{"compound": "bare α-Al2O3(0001)", "system": "surface Al atom (bonded to 5 O; 1.5 Å below the adsorbate-free surface's top heavy atom) beside intact adsorbed BCl3, coverage 0.73 per nm²", "method": "HSE06 ΔSCF on r2SCAN+rVV10 geometries", "remark": "its lab check passed, but had no case like this; at best metastable, as a reacted form is lower; a bond of the surface opens", "core-level Al 2p3/2 binding-energy shift (relative to the substrate's own line) [eV]": 0.31}